{"formula": "the D022 Al3Nb(112) / 7.3 F atoms per nm² / D022 Al3Nb(112) junction", "case": "listed from the bottom up, close-packed rows parallel, the two leads aligned", "xc": "DFT (r2SCAN)", "remark": "an idealized interface; a lower structure may exist", "shortest F–Al interatomic distance [Å]": 1.74, "shortest F–Nb interatomic distance [Å]": 2.20}
{"formula": "cubic RuAl intermetallic", "sg": "Pm3̄m", "case": "F interstitial defect, ground-state configuration, F adjacent to 2 Al and 2 Ru", "xc": "DFT (r2SCAN)", "minimum F-Al distance [Å]": 1.91, "minimum F-Ru distance [Å]": 2.13, "shortest distance from F to any Ru site of the undistorted host lattice [Å]": 1.59}
{"formula": "cubic Al", "sg": "Fm3̄m", "case": "Mn on one Al site paired with F displaced from the center of a second, vacant Al site, 108-site cell, d_pair = 4.40 Å, site-to-site distance 4.88 Å, 1 host neighbor in common, CN(F–Al) = 3", "xc": "DFT (r2SCAN)", "minimum F-Al distance [Å]": 1.94, "off-center displacement of F [Å]": 1.55}